Calculated properties

compound, symmetry, case, method, remark, result
LaCoC (010), "P21/c, No. 14", film 9.3 angstroms in thickness, HSE12s+SOC, doubtful: it includes the strain energy of another functional's geometry, surface energy σ 1.09 J m-2
TiIrAu, -, "slab cut parallel to the (100) plane, approximately 13 Å thick, indexed in the ordered unit cell, with Ag on the outermost Au sites", DFT (r2SCAN), -, calculated energy gap 0.00 eV
CaCu2Al (10-10), "P63/mmc, No. 194", film 3.6 angstroms in thickness, hybrid DFT (HSE06), doubtful: it includes the strain energy of another functional's geometry, surface energy σ 1.33 J m-2
TiMnCoSn, "F-43m, No. 216", -, SOGGA, -, average volume per atom 13.3 Å³ per atom
Ti4MoRu3, "P4/mmm, No. 123", -, HSE12s, -, electronic density of states near the Fermi level (within about 0.4 eV) 0.468 states/eV per atom
MgTaN2, "I41/amd, No. 141", "O-on-N substitution (ON), sublattice concentration 1/16", DFT-LDA, doubtful: it includes the strain energy of another functional's geometry, substitutional energy -2.23 eV
MgLa2Rh4Si3, "P-4m2, No. 115", "neutral Si monovacancy (VSi) (5-fold site), 30-atom simulation cell", DFT (r2SCAN), -, electronic density of states near the Fermi level (within about 0.4 eV) 0.512 states/eV per atom
RuNi2Ga3, P4/mmm, "(110) surface, 8.5 Å film", HISS+SOC, doubtful: it includes the strain energy of another functional's geometry, surface energy σ 1.61 J m-2